r2SCAN+rVV10 shifted to the HSE06 gap predicts that monoclinic Ca1 Nb2 O7 Tl2 [C2/m] has a principal refractive index at 589 nm (37° from a) of 2.33, an index of refraction for b-polarized light (589 nm) of 2.39 and a RI at 589 nm (26° from the c axis) of 2.50.
r2SCAN+rVV10 shifted to the HSE06 gap predicts that monoclinic CuAlTe₂ (copper aluminum ditelluride) [Pm] has a RI at 589 nm (36° from the c axis) of 3.03, an index of refraction for b-polarized light (589 nm) of 3.10 and a principal refractive index at 589 nm (35° from a) of 3.17. In the lab, CuAlTe2 (chalcopyrite, I-42d) shows a refractive index of 3.3.
r2SCAN+rVV10 shifted to the HSE06 gap predicts that rhombohedral Cl3 In1 Sn1 [R3c] has a refractive index at 589 nm (E ⊥ c) of 2.24 and a nc(589 nm) of 2.35.
r2SCAN+U shifted to the HSE06 gap gives BiV5O10 [C2/m] an a-axis refractive index at 589 nm of 2.11, a refractive index at 589 nm normal to the ab plane of 2.63 and an index of refraction for b-polarized light (589 nm) of 3.37.
r2SCAN+rVV10 shifted to the HSE06 gap predicts that hexagonal MgSe (magnesium selenide) [P6₃/m] has a refractive index at 589 nm (E ⊥ c) of 1.99 and a nc(589 nm) of 2.01. In experiments on MgSe (phase not stated), the refractive index is 2.42 (at 589 nm) and the refractive index is 2.48 (at 589 nm).
r2SCAN shifted to the HSE06 gap predicts that tetragonal Ag1 As1 O4 Zn1 [I-4] has a refractive index at 589 nm (E ⊥ c) of 1.85 and a nc(589 nm) of 1.81.
r2SCAN shifted to the HSE06 gap gives rhombohedral SrZnO₂ (strontium zinc oxide) [R-3m] a refractive index at 589 nm (E ⊥ c) of 1.74 and a nc(589 nm) of 1.92.
r2SCAN+rVV10 shifted to the HSE06 gap predicts that monoclinic C₁₆H₉N₃O₂ [Cc] has an index of refraction for b-polarized light (589 nm) of 1.65, a RI at 589 nm (25° from the c axis) of 2.09 and a principal refractive index at 589 nm (30° from a) of 2.27.
r2SCAN shifted to the HSE06 gap gives monoclinic As2 Mg1 O8 Zn2 [P2₁/c] a RI at 589 nm (40° from the c axis) of 1.70, an index of refraction for b-polarized light (589 nm) of 1.71 and a principal refractive index at 589 nm (11° from a) of 1.74.
r2SCAN shifted to the HSE06 gap predicts that monoclinic K1 Nb1 S6 [Cc] has a principal refractive index at 589 nm (9° from a) of 2.53, an index of refraction for b-polarized light (589 nm) of 2.58 and a refractive index at 589 nm approximately along c* of 2.76.
r2SCAN shifted to the HSE06 gap predicts that monoclinic C1 Cd2 F2 N2 [C2/m] has a RI at 589 nm (21° from the c axis) of 1.66, an index of refraction for b-polarized light (589 nm) of 1.68 and a principal refractive index at 589 nm (19° from a) of 2.09.
r2SCAN shifted to the HSE06 gap gives rhombohedral Ho1 Li4 S8 Tm3 [R-3m] a refractive index at 589 nm (E ⊥ c) of 2.47 and a nc(589 nm) of 2.35.